Computed values

| Formula | Case | Theory | Remark | Result |
|---|---|---|---|---|
| H₂O + GeHF(GeH₃)₂ reaction yielding H₂ + GeF(OH)(GeH₃)₂ in water | un-ionized molecules at 1 M in pure water, without explicit solvation | DLPNO-CCSD(T)/CBS//B3LYP-D4 plus ωB97M-V/SMD solvation | checked against only a few measurements | Gibbs free energy of reaction at 25 °C -15.3 kJ/mol |
| aqueous reaction H3PO4 + Ti(OH)3(OTiF(OH)2) → TiF(OH)2(OP(O)(OH)2) + Ti(OH)4 | un-ionized molecules at 1 M in pure water, without explicit solvation | ωB97M-V/C-PCM//B3LYP-D4 | checked against only a few measurements | Gibbs free energy of reaction at 25 °C 7.8 kJ/mol |
| H₂O₂ + Ga(OH)₂(AsH₂)(H₂O) reaction yielding H₂O + Ga(OH)₂(OAsH₂)(H₂O) in water | un-ionized molecules at 1 M in pure water, without explicit solvation | ωB97M-V/C-PCM//B3LYP-D4 | checked against only a few measurements | Gibbs free energy of reaction at 25 °C -293.4 kJ/mol |
| aqueous HCl + Ti(OH)₂(OOH)(NHTi(OH)₃) reaction that gives TiCl(OH)₂(OOH) + Ti(OH)₃(NH₂) | un-ionized molecules at 1 M in pure water, without explicit solvation | ωB97M-V/SMD//B3LYP-D4 | checked against only a few measurements | Gibbs free energy of reaction at 25 °C -83.7 kJ/mol; E_el(products) − E_el(reactants) -83.5 kJ/mol |
| aqueous H₂O + Si(OH)₃(CH(SiH₃)₂) reaction that gives Si(OH)₄ + SiH₃(CH₂SiH₃) | un-ionized molecules at 1 M in pure water, without explicit solvation | LC-ωPBE-D3(BJ)/SMD//B3LYP-D4 | checked against only a few measurements | Gibbs free energy of reaction at 25 °C -83.7 kJ/mol |
| H₂O + Ge(OH)₃(GeH₃) reaction yielding GeH₄ + Ge(OH)₄ in water | un-ionized molecules at 1 M in pure water, without explicit solvation | DLPNO-CCSD(T)/CBS//B3LYP-D4 plus ωB97M-V/SMD solvation | checked against only a few measurements | Gibbs free energy of reaction at 25 °C -6.6 kJ/mol |
| H₂O₂ + GeHF₂(SiH₃) reaction yielding H₂O + GeF₂(OH)(SiH₃) in water | un-ionized molecules at 1 M in pure water, without explicit solvation | ωB97M-V/SMD//B3LYP-D4 | checked against only a few measurements | Gibbs free energy of reaction at 25 °C -381.8 kJ/mol; E_el(products) − E_el(reactants) -397.8 kJ/mol |
| H₂O + SiH₂(GeH₃)₂ reaction yielding SiH(OH)(GeH₃)₂ + H₂ in water | un-ionized molecules at 1 M in pure water, without explicit solvation | DLPNO-CCSD(T)/CBS//B3LYP-D4 plus ωB97M-V/SMD solvation | checked against only a few measurements | Gibbs free energy of reaction at 25 °C -42.7 kJ/mol |
| H₂O + SiH(OH)(SiH₃)(SnH₃) reaction yielding Si(OH)₂(SiH₃)(SnH₃) + H₂ in water | un-ionized molecules at 1 M in pure water, without explicit solvation | LC-ωPBE-D3(BJ)/SMD//B3LYP-D4 | checked against only a few measurements | Gibbs free energy of reaction at 25 °C -69.8 kJ/mol |
| Si(OH)(NH₂)₂(NHSiH₃) + H₂O₂ reaction yielding SiH₃(NH₂) + Si(OH)(NH₂)₂(OOH) in water | un-ionized molecules at 1 M in pure water, without explicit solvation | ωB97M-V/C-PCM//B3LYP-D4 | checked against only a few measurements | Gibbs free energy of reaction at 25 °C -24.4 kJ/mol |
| aqueous HCl + As(OH)₂(OAs(OH)₂) reaction that gives AsCl(OH)₂ + As(OH)₃ | un-ionized molecules at 1 M in pure water, without explicit solvation | LC-ωPBE-D3(BJ)/SMD//B3LYP-D4 | checked against only a few measurements | Gibbs free energy of reaction at 25 °C -29.6 kJ/mol |
| the aqueous reaction HF + [Al(OH)3(NH2)]⁻ → NH3 + [AlF(OH)3]⁻ | undissociated molecules at 1 mol/L in pure water, no explicit solvent | ωB97M-V/SMD//B3LYP-D4 | checked against only a few measurements; the continuum hydrates HF too weakly; continuum solvation is poor at so high a charge | Gibbs free energy of reaction at 25 °C -139.9 kJ/mol; E_el(products) − E_el(reactants) -142.2 kJ/mol |
| the aqueous reaction CH3C(O)OOH + SiHF2(GeH3) → CH3COOH + SiHF2(OGeH3) | undissociated molecules at 1 mol/L in pure water, no explicit solvent | PBE0-D3(BJ)/SMD//B3LYP-D4 | checked against only a few measurements | Gibbs free energy of reaction at 25 °C -460.5 kJ/mol |
| the aqueous reaction H2O2 + GaCl2(SbH2)(H2O) → H2O + GaCl2(OSbH2)(H2O) | undissociated molecules at 1 mol/L in pure water, no explicit solvent | ωB97M-V/C-PCM//B3LYP-D4 | checked against only a few measurements | Gibbs free energy of reaction at 25 °C -326.6 kJ/mol |
| the aqueous reaction H2O + GeH2(OH)(SiH3) → GeH2(OH)2 + SiH4 | undissociated molecules at 1 mol/L in pure water, no explicit solvent | r²SCAN-D4/SMD//B3LYP-D4 | checked against only a few measurements | Gibbs free energy of reaction at 25 °C -33.7 kJ/mol |
| H₂O + GeH(OH)(SiH₃)₂ reaction yielding H₂ + Ge(OH)₂(SiH₃)₂ in water | un-ionized molecules at 1 M in pure water, without explicit solvation | PBE0-D3(BJ)/SMD//B3LYP-D4 | checked against only a few measurements | Gibbs free energy of reaction at 25 °C -8.3 kJ/mol |
| HF + SiHBr(SiH₃)₂ reaction yielding HBr + SiHF(SiH₃)₂ in water | un-ionized molecules at 1 M in pure water, without explicit solvation | r²SCAN-D4/SMD//B3LYP-D4 | checked against only a few measurements; the continuum hydrates HF too weakly | Gibbs free energy of reaction at 25 °C -14.4 kJ/mol |
| aqueous substitution reaction between CH₃COOH and W(O)₂(OH)(OW(O)₂(OH)) yielding W(O)₂(OH)(OC(O)(CH₃)) and W(O)₂(OH)₂ | un-ionized molecules at 1 M in pure water, without explicit solvation | DLPNO-CCSD(T)/CBS//B3LYP-D4 plus ωB97M-V/SMD solvation | checked against only a few measurements | Gibbs free energy of reaction at 25 °C 39.1 kJ/mol |
| NH₃ + Si(OH)₂(GeH₃)₂ reaction yielding Si(OH)₂(NH₂)(GeH₃) + GeH₄ in water | un-ionized molecules at 1 M in pure water, without explicit solvation | ωB97M-V/C-PCM//B3LYP-D4 | checked against only a few measurements | Gibbs free energy of reaction at 25 °C -62.5 kJ/mol |
| SiH₂F(GeH₃) + H₂O reaction yielding SiH₂F(OH) + GeH₄ in water | un-ionized molecules at 1 M in pure water, without explicit solvation | ωB97M-V/C-PCM//B3LYP-D4 | checked against only a few measurements | Gibbs free energy of reaction at 25 °C -109.7 kJ/mol |
| aqueous HCl + Sn(OH)₂(CH₃)(OSn(OH)₃) reaction that gives Sn(OH)₃(CH₃) + SnCl(OH)₃ | un-ionized molecules at 1 M in pure water, without explicit solvation | DLPNO-CCSD(T)/CBS//B3LYP-D4 plus ωB97M-V/SMD solvation | checked against only a few measurements | Gibbs free energy of reaction at 25 °C -54.7 kJ/mol |
| the aqueous reaction H2O2 + GeF2(GeH3)2 → H2O + GeF2(GeH3)(OGeH3) | undissociated molecules at 1 mol/L in pure water, no explicit solvent | r²SCAN-D4/SMD//B3LYP-D4 | checked against only a few measurements | Gibbs free energy of reaction at 25 °C -369.3 kJ/mol |
| CH₃C(O)OOH + SiH(OH)(SiH₃)₂ reaction yielding CH₃COOH + SiH(OH)(SiH₃)(OSiH₃) in water | un-ionized molecules at 1 M in pure water, without explicit solvation | DLPNO-CCSD(T)/CBS//B3LYP-D4 plus ωB97M-V/SMD solvation | checked against only a few measurements | Gibbs free energy of reaction at 25 °C -537.1 kJ/mol |
| HF + GeH₂(OH)(SiH₃) reaction yielding H₂O + GeH₂F(SiH₃) in water | un-ionized molecules at 1 M in pure water, without explicit solvation | DLPNO-CCSD(T)/CBS//B3LYP-D4 plus ωB97M-V/SMD solvation | checked against only a few measurements; the continuum hydrates HF too weakly | Gibbs free energy of reaction at 25 °C -27.0 kJ/mol |
| the aqueous reaction H2O + SiF(OH)2(CH2SiH3) → SiH3(CH3) + SiF(OH)3 | undissociated molecules at 1 mol/L in pure water, no explicit solvent | LC-ωPBE-D3(BJ)/SMD//B3LYP-D4 | checked against only a few measurements | Gibbs free energy of reaction at 25 °C -84.2 kJ/mol |
| the aqueous reaction H2O2 + Si(SiH3)3(OSiH3) → H2O + Si(SiH3)2(OSiH3)2 | undissociated molecules at 1 mol/L in pure water, no explicit solvent | ωB97M-V/SMD//B3LYP-D4 | checked against only a few measurements | Gibbs free energy of reaction at 25 °C -517.2 kJ/mol; E_el(products) − E_el(reactants) -532.4 kJ/mol |
| reaction in water from reactants H₃PO₄ and Si(OH)₃(NHSiH₃) to products SiH₃(NH₂) and Si(OH)₃(OP(O)(OH)₂) | un-ionized molecules at 1 M in pure water, without explicit solvation | ωB97M-V/C-PCM//B3LYP-D4 | checked against only a few measurements | Gibbs free energy of reaction at 25 °C -35.9 kJ/mol |
| the aqueous reaction C8H24O4Si4 (SMILES C[Si]1(C)O[Si](C)(C)O[Si](C)(C)O[Si](C)(C)O1) + H2O → Si(OH)(CH3)2(OSi(CH3)2(OSi(CH3)2(OSi(OH)(CH3)2))) | undissociated molecules at 1 mol/L in pure water, no explicit solvent | ωB97M-V/SMD//B3LYP-D4 | checked against only a few measurements | Gibbs free energy of reaction at 25 °C 30.9 kJ/mol; E_el(products) − E_el(reactants) -1.2 kJ/mol |
| SiF₃(CH₂SiH₃) + H₂O reaction yielding SiH₃(CH₃) + SiF₃(OH) in water | un-ionized molecules at 1 M in pure water, without explicit solvation | r²SCAN-D4/SMD//B3LYP-D4 | checked against only a few measurements | Gibbs free energy of reaction at 25 °C -86.6 kJ/mol |
| the aqueous reaction HF + GeH2(OH)(SiH3) → H2 + GeHF(OH)(SiH3) | undissociated molecules at 1 mol/L in pure water, no explicit solvent | r²SCAN-D4/SMD//B3LYP-D4 | checked against only a few measurements; the continuum hydrates HF too weakly | Gibbs free energy of reaction at 25 °C -58.6 kJ/mol |
| aqueous H₂O₂ + Hf(OH)₃(OHf(OH)₃) reaction that gives Hf(OH)₃(OOH) + Hf(OH)₄ | un-ionized molecules at 1 M in pure water, without explicit solvation | ωB97M-V/C-PCM//B3LYP-D4 | checked against only a few measurements | Gibbs free energy of reaction at 25 °C -2.2 kJ/mol |
| HF + GeHF₃ reaction yielding GeF₄ + H₂ in water | un-ionized molecules at 1 M in pure water, without explicit solvation | r²SCAN-D4/SMD//B3LYP-D4 | checked against only a few measurements; the continuum hydrates HF too weakly | Gibbs free energy of reaction at 25 °C 1.3 kJ/mol |